DFT results

SnGe (F-43m), neutral vacancy on the Sn sublattice (V_Sn), 32-atom cell, Sn-rich
functional: PET-MAD-S 1.6 (machine-learned potential)
formation energy: 2.9 eV

(010) CdHgZnTe3 surface (Imm2), 4.5 Å film
functional: LDA
electron affinity: 3.6 eV

AlBAs2 (R3m)
functional: HSE06
computed smallest direct gap: 1.469 eV

ThPt2 (Fd-3m)
functional: AM05
density of states within about 0.4 eV of the Fermi level: 0.756 states/eV per atom